Calculated properties

At the transition-state theory on optB88-vdW//r²SCAN+rVV10 level, (cyclopentadienyl)trimethoxohafnium adsorbed on methylated amorphous SiO2 with 2.8 Si-CH3/nm² and 1.4 OH/nm² (model of SiOCH) (10 Pa gas pressure, 1.45 nm² cell) (remark: not checked against measurements; one patch of a glass that a learned potential made; the slab may have a lower form) shows a base-10 logarithm of the equilibrium fractional coverage of the intact adsorbate at 250 °C, without reactions of -7.0. According to transition-state theory on r²SCAN+rVV10, (cyclopentadienyl)tris(dimethylamido)hafnium adsorbed on a full inhibitor layer of pivalic acid (bound by tBuCOOH → C5H9O2* + ½ H2; 3.8 per nm²), less one molecule per cell, on clean (0001) facet of Ru (10 Pa gas pressure, 1.57 nm² cell) (remark: not checked against measurements; with estimated vibrations) has a base-10 logarithm of the equilibrium fractional coverage of the intact adsorbate at 250 °C, without reactions of -8.9. According to transition-state theory on optB88-vdW//r²SCAN+rVV10, PCl3 adsorbed on a-Si3N4 with an areal density of 4.3 per nm² for NH2 and 4.3 per nm² for NH (10 Pa gas pressure, 1.16 nm² cell) (remark: not checked against measurements; one patch of a glass that a learned potential made; the adsorbed molecule has a nearly broken bond; the slab has a lower form) has a base-10 logarithm of the equilibrium fractional coverage of the intact adsorbate at 250 °C, without reactions of -4.0. According to transition-state theory on rev-vdW-DF2//r²SCAN+rVV10, Mo(CO)6 adsorbed on a full inhibitor layer of acetic acid (bound by AcOH → C2H3O2* + ½ H2; 7.4 per nm²), less one molecule per cell, on clean (110) facet of W (10 Pa gas pressure, 1.48 nm² cell) (remark: not checked against measurements; with estimated vibrations) has a base-10 logarithm of the equilibrium fractional coverage of the intact adsorbate at 250 °C, without reactions of -10.4.